Computed values

amorphous SiO2 bearing OH, reconstructed and then loaded with 0.7 HCl per square nanometre, recoil ejection of H from the surface, kick along the outward normal to the H atom and not to its ligands, which has 1 H-Cl bond to the surface or its ligands and lies 0.71 Å below the highest atom, 1.45 nm² cell at 0 K; r2SCAN molecular dynamics (remark: not checked against measurements; a learned potential made the glass; from the kinematics of one elastic head-on hit from behind, so not a sputtering threshold); E_min for He ions to deliver the threshold recoil: 9.23 eV; E_min for Ne ions to deliver the threshold recoil: 32.7 eV; E_min for Ar ions to deliver the threshold recoil: 61.8 eV; E_min for Kr ions to deliver the threshold recoil: 126 eV; E_min for Xe ions to deliver the threshold recoil: 196 eV; knock-on threshold (incident electron energy): 2.72 keV
hydroxylated α-Al2O3(0001) surface with 15.3 bridging OH groups per nm², C atom (in a molecule with no bond to the surface; bonded to H, 2 C and Ru; one of 4 alike) of intact adsorbed tricarbonyl(1,3-cyclohexadiene)ruthenium, adsorbate coverage of 0.73 per nm²; r2SCAN+rVV10; interatomic distance between bonded C and H atoms: 1.09 angstrom; minimum bond distance r_min(C–C): 1.43 angstrom; upper end of the C–C bond-length range: 1.51 angstrom; interatomic distance between bonded C and Ru atoms: 2.23 angstrom; height h above the top non-H atom of the adsorbate-free slab: 4.3 angstrom
CH2CH2OH on Ru(0001) with 9.8 preadsorbed O atoms per nm², supercell area of 1.02 nm²; rev-vdW-DF2; shortest C–Ru bond length between adsorbate and surface: 2.17 angstrom; shortest O–Ru bond length between adsorbate and surface: 2.17 angstrom; d(C–H) in the adsorbate: 1.10 angstrom; length of the C–C bond in the adsorbed state: 1.50 angstrom; d(C–O) in the adsorbate: 1.48 angstrom; d(O–H) in the adsorbate: 0.98 angstrom
hydrogen-terminated silicon (111) surface with a single hydrogen atom on every outermost silicon atom, ordered monolayer of the alkene C9H10 (Si-H* + R-CH=CH2 → Si-CH2CH2R*, R = benzyl), grafting density 5.21 molecules/nm², 2 per simulation cell; rev-vdW-DF2 (remark: this kind of calculation missed its lab check); ML thickness (top atom of uncoated substrate to top atom of film, leaving out H): 8.1 angstrom
β-Ga2O3 in C2/m, Na on Ga's site, on the Ga site with 6 O neighbours at a mean 2.00 Å, net spin 2 μB at charge +2 and 1 μB at charge +1; DD-r2SCAN (remark: the host also self-traps holes; such barriers missed their lab check, and real ones can be far lower); hole capture barrier from Marcus theory (initial charge state +1): 0.00 eV
hydroxylated (-111) surface of monoclinic HfO2 (2.3 terminal OH/nm², 2.3 bridging OH/nm², 2.3 H2O/nm²), surface Hf atom (bonded to 6 O, and to F of the adsorbate; 2.4 Å below the adsorbate-free surface's top heavy atom) beside reacted HF (split into F (on Hf) and H (on O)), adsorbate coverage of 0.76 per nm²; r2SCAN+rVV10 (remark: other products may be lower); distance from Hf to its nearest bonded O neighbour: 2.05 angstrom; largest bond length d(Hf–O): 2.20 angstrom; length of the Hf-F bond to the adsorbed species: 2.09 angstrom
vacancy-compensated Al-doped zinc-blende ZnO (Al on 8.33% and vacancies on 4.17% of cation sites), cell and ions relaxed to zero stress, single Zn42Al4O48 SQS cell; DFT-LDA (remark: not checked against measurements); energy above the wurtzite phase: 17.4 meV per formula unit
the reaction CH3C(CH)OH* → CH3C(CH)O* + H* on Al-terminated NiAl(100); optB88-vdW//rev-vdW-DF2 (remark: not checked against measurements); reaction energy with each species adsorbed separately: -1.71 eV
C on Se's site beside C on Se's site across the layer in free-standing monolayer 2H-WSe2; rev-vdW-DF2; most stable charge state for EF at midgap: -1 e
diamond-cubic Ge in Fd-3m, Pd on Ge's site, net spin 0 μB at charge 0 and 1 μB at charge -1; hybrid DFT (HSE06) (remark: the spin is unsure); acceptor ionization energy (0/-): 0.45 eV; (0/-) defect level below the bottom of the conduction band: 0.34 eV
clean (-111) face of m-ZrO2, reaction Sn(NMe2)4 → Sn(NMe2)3* + NMe2* (dissociative adsorption), cell area 1.33 nm²; r2SCAN+rVV10 (remark: so low a frequency is only rough); lower bound on the magnitude of the TS imaginary frequency: 30 cm-1
triclinic Ge4SeS3 in P-1, No. 2, substitutional Ba impurity at the Ge site, ordered alloy, Wyckoff site 2i with 3 S neighbors at an average distance of 2.44 Å, chemical potentials of the pure elements; rev-vdW-DF2 with HSE06 band edges (remark: not checked against measurements); ΔHf (EF = E_VBM + Eg/2): -3.33 eV; stable charge state q at midgap EF: 0.00 e
the reaction Rh(CH2CHCH2)3* → Rh(CH2CHCH2)2(CH2CHCH)* + H* on Rh(111) precovered with 5.1 H per nm², 1.57 nm² cell; harmonic transition-state theory on rev-vdW-DF2 (remark: this method missed its lab check on clean surfaces' barriers; the barrier may be far too high, as the path may not begin at the reactant's lowest pose; the barrier may be too low, as DFT didn't follow the whole path; may be too fast, as any rise to the separated fragments isn't counted); log10 of the forward rate coefficient in s⁻¹ at 200 °C: 2.5; log10 of the forward rate coefficient in s⁻¹ at 300 °C: 4.4; log10 of the forward rate coefficient in s⁻¹ at 400 °C: 5.8
amorphous Ga-Zn-O with Ga:Zn = 2:1, Zn atom (neighbours O at 1.95, 1.98, 1.98 and 1.98 Å; nearest metal Zn at 2.96 Å; 3.92 Å from the defect) at an O vacancy (charge +1; the missing O was bonded to 2 Ga and 1 Zn; nearest metals Ga at 1.7 Å, Ga at 1.8 Å, Zn at 2.1 Å, Zn at 3.1 Å and Ga at 3.3 Å); LAK on r2SCAN geometries (remark: a learned potential made the glass; this form is never the stable one in HSE06); atomic s spin population ρs in the PAW sphere: 0.004 electrons; p component of the local spin magnetization in the PAW sphere: 0.004 electrons; d component of the site-projected spin magnetisation (PAW sphere): 0.002 electrons
A-La2O3, H interstitial defect neighboring a substitutional Si impurity at the La site, charge 0, atom: O with 1 Si at 1.65 Å and 3 La at 2.67 to 2.75 Å, 1.6 Å from the defect; PBEsol ΔSCF on r2SCAN geometries (remark: such values missed their lab check); O 1s core-level shift relative to the same site in the perfect crystal: 1.05 eV; O 1s BE shift referenced to the mean over O sites in the pristine host: 1.17 eV
N(CH3)4⁺-assisted Si–Ge cleavage by aqueous OH⁻ in the Si(GeH3)3-GeH3 model of SiGe, 1 M pre-complexed etchant, +3 explicit H2O, associative route; ωB97M-V/C-PCM//B3LYP-D4 (remark: this method missed its lab check; no saddle was found, so a constrained structure stands in for it); Gibbs free energy of TS2 (Si–Ge bond cleavage) relative to the separated reactants at 25 °C: 42.1 kJ mol⁻¹
Hf in place of one Ti atom 0.6 Å below the Si/Ti-terminated C54-TiSi2(131) surface, axes a < b < c; r2SCAN+rVV10 on rescaled rev-vdW-DF2 geometries (remark: the same calculation in rev-vdW-DF2 missed its lab check on pure metals); substitutional energy of Hf at the Ti site (μ_Hf and μ_Ti from the pure solids): 0.30 eV; segregation energy relative to the equivalent site 4.6 Å below the surface (negative if this site is favored): -0.05 eV
decomposition of surface-bound N2H4 to surface-bound NH2NH and H on Mo(321) with 1.2 coadsorbed C6H6 per nm², supercell area of 1.67 nm²; rev-vdW-DF2 (remark: this method missed its lab check on clean surfaces' barriers; the clean surface's cell may differ in width); ETS(covered) − ETS(clean), both relative to the gas phase: 0.06 eV
P replacing one Si atom near the interface of the Si4O5N2/Si(001) stack after H addition, z = 1.0 Å into Si, with z = 0 at interface 1; hybrid DFT (HSE06) (remark: one site in one model; not checked against measurements); energy released on trapping interstitial hydrogen from 5.5 Å inside the silicon (positive if bound, Fermi energy at the silicon valence band top): 0.49 eV; binding energy Eb vs. H_i located 5.5 Å into the Si (EF at mid-gap of Si, positive = bound): 1.41 eV; energy cost of moving the bound H to an interstitial site 5.5 Å into the Si when the Fermi level lies at the Si conduction band minimum (CBM): 1.95 eV
β-Si3N4(0001) with 6.0 NH2 and 6.0 NH per nm², Si atom (in Cl4H3N2Si2; bonded to N, Cl and Si, and to N of the surface) of the adsorbed product of the step N-Si(SiCl3)Cl2* + N2H4 → N-Si(SiCl3)Cl(NHNH2)* + HCl (earlier: Si2Cl6 binds at N-H and loses Cl as HCl; SiCl3 = trichlorosilyl), coverage 0.67 per nm²; r2SCAN ΔSCF on r2SCAN+rVV10 geometries (remark: not checked against measurements; the product may have lower forms); chemical shift ΔEb of the silicon 2p3/2 binding energy relative to silicon bonded to 3 chlorine atoms and to silicon in Si2Cl6 vapour: -3.19 eV; Si 2p3/2 chemical shift in the initial-state approximation, referenced to silicon bonded to 3 Cl and one Si in the free Si2Cl6 molecule: -2.34 eV; core-hole screening contribution to the Si 2p3/2 binding energy shift with respect to Si bound to 3 Cl and another Si in gaseous Si2Cl6: -0.85 eV
SnF4(001) surface, reaction Sn(SCH3)2* + 2 F* → Sn vacancy + SnF2(SCH3)2(g) at a top Sn atom (originally bonded to 6 F), 1.65 nm² supercell; RPBE//r2SCAN+rVV10 (remark: not checked against measurements; a state may be metastable); E_des(etch product): 0.55 eV
CH2N* → CH2* + N* on Si/Ti-terminated Ti5Si3(0001); harmonic transition-state theory on RPBE//rev-vdW-DF2 (remark: the program warned about an electronic state); log10 of the forward rate coefficient in s⁻¹ at 200 °C: 1.4; log10 of the forward rate coefficient in s⁻¹ at 300 °C: 3.5; log10 of the forward rate coefficient in s⁻¹ at 400 °C: 4.9
zinc-blende GaAs in F-43m, B on Ga's site next to Zn on Ga's site, charge -1, Cs symmetry, local vibrational mode: the 2nd highest of 3; DFT (r2SCAN); harmonic wavenumber: 485 cm-1; harmonic frequency calculated in the 64-atom host supercell with one k-point: 494 cm-1; harmonic wavenumber ν̃ after ¹¹B → ¹⁰B isotope substitution of the defect boron atom: 507 cm-1
hydroxylated wurtzite ZnO(0001), with 5.6 bridging OH per nm², surface O atom (bonded to 3 Zn, and to In of the adsorbate; level with the adsorbate-free surface's top heavy atom) beside the adsorbed product of the step O-H* + InMe2(dmp) → O-InMe(dmp)* + CH4 (dmp = 3-dimethylaminopropyl), coverage 0.92 per nm²; r2SCAN+rVV10 (remark: the slab has an unscreened polarization field; the product may have lower forms); distance from O to its nearest bonded Zn neighbour: 2.03 angstrom; largest bond length d(O–Zn): 2.20 angstrom; length of the O-In bond to the adsorbed species: 2.11 angstrom